Calculated properties

isolated slab with 8 metal-atom layers built from bulk P42/nmc Hf$_{0.5}$Zr$_{0.5}$O$_2$ in the (100) orientation, indexed on a 3.6 × 3.6 × 5.2 Å cell, Hf and Zr in alternate planes, with 3 × (O replaced by NH) on each face per 37 Å² cell
functional: one-shot HSE06 on r2SCAN+rVV10 orbitals and geometries
remark: not checked against measurements; the bare film is only metastable; it may have no barrier to the lower form; sensitive to the arrangement of H; only metastable
change in ionisation energy from the bare film (from the bulk band edge, mean of both faces): -1.74 eV

polar o-phase (Pca21) ZrO$_2$ (011) film with 8 layers of metal ions and vacuum on both sides, polar axis c, with 3 × (O replaced by 2 F) on each face per 38 Å² cell
functional: r2SCAN+rVV10
remark: not checked against measurements; the bare film is only metastable
change in ionisation energy from the bare film (from the bulk band edge, mean of both faces): 2.97 eV